DFT results

rev-vdW-DF2 predicts that Ta₁ on 1.5% biaxially strained (tensile) monolayer WSe2 (remark: the same calculation in r2SCAN+rVV10 missed its lab check on barriers; a closer site of lower spin may have been missed; the adatom is metastable, as it's lower once it enters or rearranges the surface; it may sink or react before it hops) has a hopping diffusion barrier in the easiest direction of 0.686 eV.
GGA-PBEsol predicts that a single Mo adatom on the Cu(111) surface alloy with 25 at.% Mn in the outermost layer (remark: not checked against measurements; a lower route may have been missed; functionals disagree on its spin; the added element's arrangement is assumed) has a hopping diffusion barrier in the easiest direction of 1.196 eV.
r2SCAN+rVV10 gives a lone Ni adatom on 1.5% biaxially compressed Co(0001) (remark: not checked against measurements) a hopping diffusion barrier in the easiest direction of 0.047 eV.
GGA-PBEsol predicts that a single W adatom on Al(111) with Sn in a quarter of its top layer (remark: not checked against measurements; a lower route may have been missed; the adatom is metastable, as it's lower once it enters or rearranges the surface; it may sink or react before it hops; the adatom is partly embedded, or the surface buckles under it; the added element's arrangement is assumed) has a hopping diffusion barrier in the easiest direction of 1.424 eV and a barrier for exchange with a surface atom of 0.424 eV.
r2SCAN+rVV10 gives a single Cr atom adsorbed on Ru(0001) (remark: this method missed its lab check on barriers; functionals disagree on its spin) a hopping diffusion barrier in the easiest direction of 0.161 eV.
RPBE predicts that a single V atom adsorbed on Ir(111) (remark: the same calculation in r2SCAN+rVV10 missed its lab check on barriers) has a hopping diffusion barrier in the easiest direction of 0.491 eV.
r2SCAN+rVV10 predicts that a single Si adatom on bare RuO2(110) (remark: this method missed its lab check on barriers; the slab's magnetism may be an artefact) has a hopping diffusion barrier in the easiest direction of 0.536 eV and a hopping diffusion barrier in the second easiest direction of 1.492 eV.
r2SCAN+rVV10 predicts that Nb(100) with a single Nb adatom (remark: this method missed its lab check on barriers) has a hopping diffusion barrier in the easiest direction of 0.827 eV.
rev-vdW-DF2 predicts that a single B adatom on clean ZrN(100) (remark: the same calculation in r2SCAN+rVV10 missed its lab check on barriers; the program warned about an electronic state) has a hopping diffusion barrier in the easiest direction of 2.164 eV.
GGA-PBEsol predicts that a single Ni atom adsorbed on Ag(100) (remark: the same calculation in r2SCAN+rVV10 missed its lab check on barriers) has a hopping diffusion barrier in the easiest direction of 0.965 eV and a barrier for exchange with a surface atom of 0.462 eV.
HSE06//r2SCAN+rVV10 predicts that a single Na adatom on clean MgO(100) (remark: the same calculation in r2SCAN+rVV10 missed its lab check on barriers) has a hopping diffusion barrier in the easiest direction of 0.121 eV.
HSE06//r2SCAN+rVV10 gives a single Ga adatom on Si(111), with one Cl on each top Si atom (remark: the same calculation in r2SCAN+rVV10 missed its lab check on barriers; the program warned about an electronic state; may depend on the cell and k-mesh) a hopping diffusion barrier in the easiest direction of 0.137 eV.
GGA-PBEsol gives a single Sb adatom on clean InAs(110) (remark: the same calculation in r2SCAN+rVV10 missed its lab check on barriers) a hopping diffusion barrier in the easiest direction of 0.250 eV and a hopping diffusion barrier in the second easiest direction of 0.941 eV.
GGA-PBEsol gives a single Co adatom on Ta(110) with Au in a quarter of its top layer (remark: not checked against measurements; the added element's arrangement is assumed) a hopping diffusion barrier in the easiest direction of 0.991 eV and a barrier for exchange with a surface atom of 0.829 eV.
r2SCAN+rVV10 predicts that a single Re atom adsorbed on Rh(111) (remark: this method missed its lab check on barriers; the slab's magnetism may be an artefact) has a hopping diffusion barrier in the easiest direction of 0.468 eV.
r2SCAN+rVV10 predicts that the Co monomer on a monolayer of Ru strained pseudomorphically to Mo(110) (remark: not checked against measurements; the adatom is partly embedded, or the surface buckles under it; probably depends on the cell's size; the added element's arrangement is assumed) has a hopping diffusion barrier in the easiest direction of 0.529 eV and a barrier for exchange with a surface atom of 0.752 eV.